{"compound": "Hf₂Mo₂C₃ (hafnium molybdenum carbide)", "space_group": "C2/m", "system": "(110) surface plane, 9.0 Å film", "method": "r²SCAN+rVV10", "work function [eV]": 3.01}
{"compound": "Ba5V5O14", "space_group": "P-3m1", "system": "Nb substituting for V (site 2 of 3), 1 in 5", "method": "r²SCAN", "remark": "doubtful: the run may have ended in a false, metastable or unconverged electronic or spin state", "density of states within about 0.4 eV of the Fermi level [states/eV per atom]": 0.277, "spin polarisation near the Fermi level [%]": 91.15}
{"compound": "Ca₂AlO₄ (calcium aluminum oxide)", "space_group": "I4/mmm", "system": "Caᵢ⁰, 35-atom cell", "method": "mBEEF", "density of states within about 0.4 eV of the Fermi level [states/eV per atom]": 0.627}
{"compound": "NaIBr2", "space_group": "P63/mmc", "system": "Se substituting for Br, 1 in 16", "method": "GGA-PBEsol", "substitution energy [eV]": 1.65}
{"compound": "Ga₂BN₃", "space_group": "Amm2", "method": "r²SCAN+rVV10", "mean distance from Ga to its 3 nearest neighbours [Å]": 1.845}
{"compound": "ordered Hf₁.₅Zr₀.₅Al", "space_group": "P3̄m1", "method": "r²SCAN", "density of states within about 0.4 eV of the Fermi level [states/eV per atom]": 0.806, "shear modulus (Hill average) [GPa]": 64.99, "Young's modulus (Hill average) [GPa]": 164.1, "energy of mixing from Zr2Al and Hf2Al in the P63/mmc structure [meV/atom]": 4.200, "Poisson's ratio (Hill average)": 0.263, "longitudinal speed of sound in a polycrystal [km/s]": 4.622}
{"compound": "stannite copper zinc germanium sulfide", "system": "Pt_{Zn}, 1 in 4", "method": "HSE", "remark": "doubtful: it includes the strain energy of another functional's geometry", "substitution energy [eV]": 2.84}
{"compound": "MgAg₂TeSe₄", "space_group": "Imma", "system": "(110) surface plane, 13.9 Å film", "method": "PET-OMat-S (machine-learned potential)", "surface energy [J/m²]": 0.19}
{"compound": "Y₃Sc₂ intermetallic", "space_group": "R3̄m", "system": "V_{Sc}⁰, 35-atom cell", "method": "HSEsol", "density of states within about 0.4 eV of the Fermi level [states/eV per atom]": 1.331}
{"compound": "Rb₂ThCl₂I₄", "space_group": "C2/m", "system": "V_{Th}⁰, 36-atom cell", "method": "r²SCAN+rVV10", "calculated widest gap near the Fermi level [eV]": 2.055, "calculated gap between filled and empty levels [eV]": 2.055}
{"compound": "Ba₂IrO₄ (barium iridium oxide)", "space_group": "I4/mmm", "system": "Se_{O} (next to 1 Ir), 1 in 20", "method": "r²SCAN", "density of states within about 0.4 eV of the Fermi level [states/eV per atom]": 0.477}
{"compound": "YHfNi2Al4", "space_group": "Amm2", "system": "(010) surface, 6.1 Å film", "method": "HSE", "density of states within about 0.2 eV of the Fermi level [states/eV per atom]": 0.549}
{"compound": "Au2GaSb", "space_group": "I-42d", "method": "PET-OMat-S (machine-learned potential)", "lowest optical phonon at the zone centre (negative if imaginary) [cm⁻¹]": 25.13}
{"compound": "CaRh₃Sn₂ intermetallic", "space_group": "P6mm", "system": "V_{Rh}⁰, 36-atom cell", "method": "r²SCAN", "mean outward shift of the defect site's first shell of neighbours [Å]": -0.024, "largest shift of a host atom [Å]": 0.157}
{"compound": "CrIr3", "space_group": "P63/mmc", "method": "vdW-DF-C09", "magnetic moment [μB per atom]": 0.15}
{"compound": "MgZn₂P₂ (magnesium zinc phosphide)", "system": "(112̄0) thin film, about 8 Å thick (on the ordered crystal's own axes), with Be for the outermost Zn", "method": "GGA-PBEsol", "ionization energy [eV]": 4.94}